DFT results

At the HISS level, a gallium-for-indium substitution (site 2 of 3) in La₃In₅ [Cmcm, no. 63] (x_Ga = 5%) shows a density of states within about 0.4 eV of the Fermi level of 0.539 states/eV per atom.

According to PBEsol, the (0001) surface plane of Ti₆Ta₂Mo [P3̄, no. 147] (thickness t = 11.2 Å) has a surface energy of 2.33 J/m2.

At the TM level, Cu₂ZnSiSSe₃ [Cm, no. 8] shows a mean electron mass of 0.14 m_e.

According to r²SCAN+rVV10, a neutral Ru vacancy (site 2 of 3) in Y2Ru3CoSi4 [P-4m2] (30-atom cell, from the pure elements) has a defect formation energy of 2.51 eV.